(2×1)-reconstructed Si(100) surface with one H per dimer atom, of which 6.8 per nm² are then replaced with I, recoil ejection of SiI from the surface, kick along the outward normal to the group SiI as a whole, which has 3 Si-Si bonds to the surface and whose Si lies 2.45 Å below the highest atom, 1.18 nm² cell at 0 K, one trajectory after a recoil of 27.43 eV, the departing fragment being the kicked atoms with any ligands that hung on them, less any that have broken away
functional: r2SCAN molecular dynamics
highest inward force on the departing fragment: 4.29 eV/Å
rise of the leaving fragment at the point of greatest force pulling it back: 1.13 Å